{"compound": "ScSb3Se2Te4", "system": "neutral Sb vacancy (site 3 of 3) in a sheet, 20-atom cell", "method": "DFT-PBE", "remark": "doubtful", "work function [eV]": 5.00}
{"compound": "ZnGa2P2I2", "system": "atomically thin sheet", "method": "DFT-PBE", "mean distance to the nearest neighbour [Å]": 2.437, "height between the outermost atoms [Å]": 3.347, "lattice constant a [Å]": 7.832, "lattice constant b [Å]": 8.317, "mean distance from Ga to its 2 nearest neighbours [Å]": 2.361}
{"compound": "GaNbO4(010) surface", "space_group": "Cmmm", "system": "13.4 Å thick", "method": "DFT-PBEsol", "ionization potential [eV]": 7.23}
{"compound": "Na2PtH6", "space_group": "Fm-3m", "system": "Pb substituting for Na, 1 in 8", "method": "DFT-r2SCAN", "lattice constant a [Å]": 7.306, "mean distance from the doped site to its 12 nearest neighbours [Å]": 2.679, "change in volume per atom [%]": 2.489}
{"compound": "CaHfSi2", "space_group": "Amm2", "system": "(010) surface, 6.0 Å film", "method": "rVV10", "remark": "doubtful: it includes the strain energy of another functional's geometry", "surface energy [J/m²]": 1.60}
{"compound": "CdO(110) surface", "space_group": "F-43m", "system": "10.9 Å thick", "method": "r²SCAN+D4", "electron affinity [eV]": 5.23}
{"compound": "Ba2LaNbO6", "space_group": "C2/m", "system": "Sc at the La position, sublattice concentration 1/4", "method": "DFT-PBEsol", "substitution energy [eV]": -0.71}
{"compound": "Rb2Se3", "space_group": "Cmc21", "method": "MACE-MPA-0 (machine-learned potential)", "remark": "doubtful: it relaxed to a cell whose proportions differ from the given one's by over 8%", "energy of formation [eV per atom]": -0.82}